La3Ag9Zn2 [Immm]
functional: r2SCAN
average partial charge on lanthanum by Bader partitioning: 1.53 e
average partial charge on silver by Bader partitioning: -0.51 e
average partial charge on zinc by Bader partitioning: 0.00 e

orthorhombic perovskite AlScO3
functional: r2SCAN
average partial charge on scandium by Bader partitioning: 2.10 e
average partial charge on aluminum by Bader partitioning: 2.59 e
average partial charge on oxygen by Bader partitioning: -1.56 e

tetragonal GaMnGe [P4/nmm, #129]
functional: r2SCAN
average partial charge on manganese by Bader partitioning: 0.45 e
average partial charge on gallium by Bader partitioning: 0.13 e
average partial charge on germanium by Bader partitioning: -0.58 e

tetragonal Rh4TiCa2As3 [P-4m2, #115]
functional: r2SCAN
average partial charge on calcium by Bader partitioning: 1.40 e
average partial charge on titanium by Bader partitioning: 1.35 e
average partial charge on rhodium by Bader partitioning: -0.70 e
average partial charge on arsenic by Bader partitioning: -0.45 e

orthorhombic PtNbTa [Fmm2, #42]
functional: r2SCAN
average partial charge on tantalum by Bader partitioning: 0.52 e
average partial charge on niobium by Bader partitioning: 0.61 e
average partial charge on platinum by Bader partitioning: -1.12 e

orthorhombic OsZrP [Pnma, #62]
functional: r2SCAN
average partial charge on zirconium by Bader partitioning: 1.64 e
average partial charge on osmium by Bader partitioning: -0.77 e
average partial charge on phosphorus by Bader partitioning: -0.88 e

orthorhombic Nb2CaO6 [Pbam, #55]
functional: r2SCAN
average partial charge on calcium by Bader partitioning: 1.68 e
average partial charge on niobium by Bader partitioning: 2.86 e
average partial charge on oxygen by Bader partitioning: -1.23 e

V2Mo13 [P-1]
functional: r2SCAN
average partial charge on vanadium by Bader partitioning: 0.74 e
average partial charge on molybdenum by Bader partitioning: -0.11 e

rhombohedral Fe3S8 [R-3, #148]
functional: r2SCAN
average partial charge on iron by Bader partitioning: 0.87 e
average partial charge on sulfur by Bader partitioning: -0.33 e

monoclinic In3BiTe6 [P21/m, #11]
functional: r2SCAN+rVV10
average partial charge on bismuth by Bader partitioning: 0.72 e
average partial charge on indium by Bader partitioning: 0.84 e
average partial charge on tellurium by Bader partitioning: -0.54 e

orthorhombic TeSe [Cmcm, #63]
functional: r2SCAN+rVV10
average partial charge on tellurium by Bader partitioning: 0.30 e
average partial charge on selenium by Bader partitioning: -0.30 e

tetragonal Mg2SiO4 [I-42d, #122]
functional: r2SCAN
average partial charge on magnesium by Bader partitioning: 1.76 e
average partial charge on silicon by Bader partitioning: 3.31 e
average partial charge on oxygen by Bader partitioning: -1.71 e

monoclinic Co3Mn4Sc2C3 [C2/c, #15]
functional: r2SCAN
average partial charge on scandium by Bader partitioning: 1.64 e
average partial charge on manganese by Bader partitioning: 0.71 e
average partial charge on cobalt by Bader partitioning: -0.57 e
average partial charge on carbon by Bader partitioning: -1.48 e

Tm2Au [Pnma]
functional: r2SCAN
average partial charge on thulium by Bader partitioning: 1.39 e
average partial charge on gold by Bader partitioning: -2.78 e

monoclinic Ni2Co4La3 [C2/m, #12]
functional: r2SCAN
average partial charge on lanthanum by Bader partitioning: 1.40 e
average partial charge on cobalt by Bader partitioning: -0.63 e
average partial charge on nickel by Bader partitioning: -0.84 e

MnCuAs [Pnma]
functional: r2SCAN
average partial charge on manganese by Bader partitioning: 0.94 e
average partial charge on copper by Bader partitioning: 0.11 e
average partial charge on arsenic by Bader partitioning: -1.05 e